compound	case	functional	remark	transition level above valence band of Ge (+1/0) [eV]	transition level above valence band of Ge (-2/-3) [eV]	transition level above valence band of Ge (-2/-4) [eV]	transition level above valence band of Ge (-3/-4) [eV]
Ge monovacancy near the interface between HfO₂ and Ge(001)	1.8 Å into the Ge from interface 1, the upper (001) face of Ge against HfO2, at a site bonded to 4 Ge	HISS	one site in one model; one charge is only metastable; includes a wider rearrangement of the stack; not converged with the cell's size; the same calculation in HSE06 missed its lab check	2.40	2.53	1.99	1.44